First-principles data

- α-cristobalite SiO2(101) with 4.9 single silanols per nm², surface O atom (bonded to Si, and to Hf of the adsorbate; 0.4 Å below the adsorbate-free surface's top heavy atom) beside the adsorbed product of the step Hf-O-H* + ZrCl4 → Hf-O-ZrCl3* + HCl (earlier: HfCl4 binds at O-H and loses Cl as HCl, then H2O replaces the grafted group's Cl with OH, releasing HCl (three times)), coverage 0.61 per nm²: r2SCAN ΔSCF on r2SCAN+rVV10 geometries (remark: its lab check passed, but had no case like this; the product may have lower forms) O 1s XPS peak position on a binding-energy scale zeroed at the adsorbate-free surface's vacuum level and calibrated with one measured line 537.38 eV, O 1s BE shift from the substrate signal -0.59 eV, O 1s CLS in the initial-state approximation, relative to the substrate peak 0.02 eV, final-state term of ΔE_B(O 1s) relative to the substrate peak -0.61 eV
- bare amorphous InGaZnO4, surface O atom (bonded to Ga and In, and to Zn of the adsorbate; 1.1 Å below the adsorbate-free surface's top heavy atom; one of 2 alike) beside reacted ZnMe2 (split into CH3Zn (on O) and CH3 (on In)), coverage 0.86 per nm²: r2SCAN ΔSCF on r2SCAN+rVV10 geometries (remark: its lab check passed, but had no case like this; one small patch, and a learned potential made the glass; other products may be lower) O 1s XPS peak position on a binding-energy scale zeroed at the adsorbate-free surface's vacuum level and calibrated with one measured line 536.01 eV, O 1s BE shift from the substrate signal -0.02 eV, O 1s CLS in the initial-state approximation, relative to the substrate peak -0.26 eV, final-state term of ΔE_B(O 1s) relative to the substrate peak 0.24 eV
- Si(111) surface with each topmost Si atom capped by one CH3, O atom (in CO2; bonded to C, and to Si of the surface) of reacted CO2 (turned into C2H3O2 (with CH3 from the slab, on Si)), coverage 0.87 per nm²: PBEsol ΔSCF on r2SCAN+rVV10 geometries (remark: other products may be lower) O 1s XPS peak position on a binding-energy scale zeroed at the adsorbate-free surface's vacuum level and calibrated with one measured line 536.63 eV
- pristine anatase TiO2(101), surface O atom (bonded to 3 Ti, and to Hf of the adsorbate; 0.5 Å below the adsorbate-free surface's top heavy atom) beside the adsorbed product of the step HfCl4 → HfCl3* + Cl*, coverage 0.86 per nm²: PBEsol ΔSCF on r2SCAN+rVV10 geometries (remark: its lab check passed, but had no case like this; the product may have lower forms) O 1s XPS peak position on a binding-energy scale zeroed at the adsorbate-free surface's vacuum level and calibrated with one measured line 536.10 eV, O 1s BE shift from the substrate signal 0.43 eV
- hydroxylated α-Al2O3(0001), with 15.3 bridging OH per nm², surface O atom (bonded to H and 2 Al, and to Hf of the adsorbate; donating 2 H bonds to O; level with the adsorbate-free surface's top heavy atom; O-Al 1.88 to 2.03 Å, O-adsorbate Hf 2.20 Å) beside the adsorbed product of the step O-HfCl3* + H2O → O-HfCl2(OH)* + HCl (earlier: HfCl4 binds at O-H and loses Cl as HCl), coverage 0.73 per nm²: HSE06 ΔSCF on r2SCAN+rVV10 geometries (remark: its lab check passed, but had no case like this; the product may have lower forms) O 1s XPS peak position on a binding-energy scale zeroed at the adsorbate-free surface's vacuum level and calibrated with one measured line 536.23 eV, O 1s BE shift from the substrate signal 2.07 eV
- bare monoclinic HfO2(-111), surface O atom (bonded to 2 Hf, and to C of the adsorbate; 0.1 Å above the adsorbate-free surface's top heavy atom) beside reacted hexafluorobutadiene (split into C4F5 (on Hf and O) and F (on Hf)), coverage 0.76 per nm²: r2SCAN ΔSCF on r2SCAN+rVV10 geometries (remark: its lab check passed, but had no case like this; other products may be lower) O 1s XPS peak position on a binding-energy scale zeroed at the adsorbate-free surface's vacuum level and calibrated with one measured line 537.62 eV, O 1s BE shift from the substrate signal 2.13 eV, O 1s CLS in the initial-state approximation, relative to the substrate peak 1.06 eV, final-state term of ΔE_B(O 1s) relative to the substrate peak 1.07 eV
- NH2/NH-terminated β-Si3N4(0001) with 6.0 NH2 nm⁻² and 6.0 NH nm⁻², O atom (bonded to C and Hf; one of 4 alike) of intact adsorbed Hf(OEt)4, coverage 0.67 per nm²: HSE06 ΔSCF on r2SCAN+rVV10 geometries (remark: its lab check passed, but had no case like this) O 1s XPS peak position on a binding-energy scale zeroed at the adsorbate-free surface's vacuum level and calibrated with one measured line 535.14 eV
- O-covered Mo(110) (0.50 ML, threefold sites, 2×1), surface O atom (bonded to 3 Mo, and to B of the adsorbate; 0.2 Å above the adsorbate-free surface's top heavy atom; one of 2 alike) beside reacted B2H6 (split into B2H5 (on Mo and O) and H (on Mo)), coverage 0.89 per nm²: r2SCAN ΔSCF on r2SCAN+rVV10 geometries (remark: its lab check passed, but had no case like this; other products may be lower) E_B(O 1s) (E_F = 0, calibrated to one experimental line) 531.42 eV
- H-terminated Si0.5Ge0.5(100)-(2×1) (one H per dimer atom), O atom (in C4H12HfO4; bonded to C and Hf; O-C 1.40 Å, O-Hf 1.92 Å; one of 2 alike) of reacted Hf(OMe)4 (inserted into a surface Ge-Si bond), coverage 0.82 per nm²: HSE06 ΔSCF on r2SCAN+rVV10 geometries (remark: its lab check passed, but had no case like this; one random arrangement of the alloy; other products may be lower) O 1s XPS peak position on a binding-energy scale zeroed at the adsorbate-free surface's vacuum level and calibrated with one measured line 536.41 eV
- TiN(111) with a complete O monolayer at the would-be N positions and 1/3 ML of H bound to O, surface O atom (bonded to 3 Ti, and to In of the adsorbate; level with the adsorbate-free surface's top heavy atom) beside intact adsorbed InMe3, coverage 1.08 per nm²: PBEsol ΔSCF on r2SCAN+rVV10 geometries (remark: its lab check passed, but had no case like this; an idealized termination) E_B(O 1s) (E_F = 0, calibrated to one experimental line) 530.61 eV